crystal	space group	theory	remark	result
Ir$_{5}$Hf$_{3}$B$_{2}$	P4/mbm, no. 127	r2SCAN meta-GGA	-	D$_{calc}$ 17.51 g/cc; decomposition energy ΔE$_{d}$ (compound minus competing phases) 83 meV/atom; cohesion energy 7.60 eV atom⁻¹; DOS(E$_{F}$) 0.23 per eV per atom
Na8S3	P-3m1	DFT (PBEsol)	-	D$_{calc}$ 1.61 g/cc; DOS(E$_{F}$) 0.12 per eV per atom
strontium peroxide	Immm, no. 71	r²SCAN+rVV10	-	net magnetization 0.00 μB per atom
RhAsS	P2$_{1}$3, no. 198	G0W0 from r²SCAN	-	smallest direct energy gap from single-shot GW with r²SCAN orbitals and eigenvalues 2.17 eV; lowest direct bandgap relative to the fundamental bandgap (one-shot GW from r2SCAN) 0.30 eV
CaNaP	F$\bar{4}$3m, no. 216	r2SCAN meta-GGA	-	net magnetization 0.00 μB per atom
AgZn2InSe4	I-4	HSE06 hybrid DFT	-	theoretical VBM–CBM gap 1.40 eV
Ti$_{5}$La$_{5}$KO$_{18}$	R3, no. 146	r2SCAN meta-GGA	-	high-frequency dielectric constant 5.57; lowest optical phonon frequency at Γ 57 cm^-1; highest optical phonon frequency for q → 0 including the nonanalytic term 809 cm^-1; average frequency ω$_{avg}$ of the polar lattice vibrations 90 cm^-1
tin(II) monofluorophosphate	Cc, no. 9	DD-r²SCANH with spin-orbit coupling	-	theoretical VBM–CBM gap 6.92 eV
CsI$_{3}$Br	P$\bar{6}$m2, no. 187	r²SCAN+rVV10, for the best-conducting or the mean polarisation	-	lowest plasmon energy for the most conductive or the average polarisation 4.45 eV
MoNO$_{7}$As	C2, no. 5	r²SCAN+D4	-	theoretical E$_{g}$^dir 2.32 eV
Li2TiO3	C2/c	r²SCAN+U, harmonic	-	minimum Γ-point optical phonon frequency using r2SCAN with a Hubbard U correction (imaginary modes negative) 102 cm^-1; highest Γ-point phonon frequency without LO-TO splitting (r2SCAN+U) 722 cm^-1; lowest phonon frequency at cell-doubling wave vectors (r2SCAN+U, negative if imaginary) 66 cm^-1; lowest phonon frequency ω$_{min}$ in r2SCAN+U (negative if imaginary, otherwise set to 0) 0 cm^-1; highest lattice vibrational frequency from r2SCAN with a Hubbard U correction 807 cm^-1; ⟨ω$_{ph}$⟩ (r2SCAN+U) 395 cm^-1
CdAc$_{2}$O$_{4}$	P4$_{2}$/nmc, no. 137	r2SCAN meta-GGA	-	D$_{calc}$ 8.65 g/cc; cohesion energy 5.67 eV atom⁻¹
BiBaLiTe	Imm2, no. 44	r²SCAN+rVV10	-	ΔE$_{f}$ -1.29 eV atom⁻¹
TiBa$_{3}$O$_{5}$	Amm2, no. 38	HSE06 hybrid DFT	-	theoretical E$_{g}$^dir 3.54 eV
spinel SnInCuS$_{4}$	Imma, no. 74	HSE06 hybrid DFT	-	volume per atom 20.9 Å³/atom
Tl2AgScCl6	C2/m	a fit to the RPA's screening (on r²SCAN's bands)	-	screening wavenumber 1.25 Å⁻¹
Pr2O2Te	I4/mmm	r2SCAN meta-GGA	-	ΔE$_{f}$ -3.14 eV atom⁻¹
OsSnS	Pmn2$_{1}$, no. 31	DFT (PBEsol)	-	high-frequency dielectric constant 20.96; lowest optical phonon frequency at Γ 85 cm^-1; highest optical phonon frequency for q → 0 including the nonanalytic term 438 cm^-1; average Born effective charge of Os -5.59 e; greatest of the three principal refractive indices 4.87
Tc$_{3}$ReZr$_{2}$	Cmcm, no. 63	isotropic Eliashberg theory in r²SCAN	-	isotropic Eliashberg T$_{c}$ 10.6 K
Ti2W4Tc	I4/mmm	r2SCAN meta-GGA	-	ΔE$_{f}$ -0.19 eV atom⁻¹
NbCdCsTe$_{4}$	I$\bar{4}$, no. 82	r2SCAN meta-GGA	-	high-frequency dielectric constant 6.13; min. optical phonon freq. 20 cm^-1; highest optical phonon frequency for q → 0 including the nonanalytic term 263 cm^-1; ν(Cs) with the other atoms fixed 37 cm^-1
Pb3Ti2O7	Cmc21	r²SCAN+rVV10	-	D$_{calc}$ 8.44 g/cc; decomposition energy ΔE$_{d}$ (compound minus competing phases) 40 meV/atom; cohesion energy 5.60 eV atom⁻¹
ZrCu$_{2}$SI$_{4}$	I4/m, no. 87	r²SCAN+rVV10	without LO-TO splitting	highest optical phonon frequency at Γ 222 cm^-1
Cs2ZrSnTe4	Ama2, orthorhombic	r²SCAN+rVV10	-	volume per atom 40.5 Å³/atom
W2MoTe2Se4	Amm2	r²SCAN+D4, averaged at 300 K	-	⟨m$_{h}$*⟩ 0.84 mₑ
Zn$_{2}$Pd$_{3}$TiH	Cmmm, no. 65	r2SCAN meta-GGA	-	net magnetization 0.00 μB per atom
NiMn$_{7}$Si$_{12}$P	Cc, no. 9	r2SCAN meta-GGA	-	ΔE$_{f}$ -0.24 eV atom⁻¹
Tl2(C3H6)(B12H12)	R3	r²SCAN+rVV10	-	D$_{calc}$ 3.01 g/cc; cohesion energy 4.33 eV atom⁻¹
La$_{2}$CaO$_{4}$	Fd$\bar{3}$m, no. 227	HSE06 hybrid DFT	-	theoretical E$_{g}$^dir 5.35 eV
BaI$_{4}$	Cm, no. 8	r2SCAN meta-GGA	-	net magnetization 0.00 μB per atom
MgTb$_{4}$O$_{4}$Cl$_{6}$	P$\bar{3}$m1, no. 164	r2SCAN meta-GGA	-	D$_{calc}$ 4.95 g/cc; decomposition energy ΔE$_{d}$ (compound minus competing phases) 5 meV/atom
AuScO2	P63/mmc	r²SCAN+rVV10	-	D$_{calc}$ 8.33 g/cc; decomposition energy ΔE$_{d}$ (compound minus competing phases) 28 meV/atom; cohesion energy 5.89 eV atom⁻¹